Simulation summary

- monoclinic HfO₂, chromium substitutional on hafnium (Cr_Hf), charge 0, spin 1, about C1 symmetry, nucleus: O with 1 Cr at 1.81 Å and 2 Hf at 2.21 to 2.23 Å, 1.81 Å from the atom with the most spin: DD-PBE0 on HSE06 geometries isotropic ¹⁷O hyperfine coupling a 6.12 MHz, axial ¹⁷O hyperfine coupling b (A∥ = a + 2b) -6.47 MHz, net spin on the atom (in its Voronoi cell) -0.053 electrons
- bare CoSi2(111), ending in a Si-Co-Si trilayer, surface Co atom (bonded to 7 Si, and to Si of the adsorbate; 0.5 Å below the adsorbate-free surface's top heavy atom; one of 2 alike) beside reacted Si2H6 (split into SiH3 (on Co) and SiH3 (on Co and Si)), coverage 0.91 per nm²: r2SCAN ΔSCF on r2SCAN+rVV10 geometries (remark: its lab check passed, but had no case like this; other products may be lower) core-level Co 2p3/2 binding-energy shift (relative to the substrate's own line) 0.01 eV, initial-state part of the Co 2p3/2 shift (relative to the substrate's own line) 0.11 eV, final-state (screening) part of the Co 2p3/2 shift (relative to the substrate's own line) -0.10 eV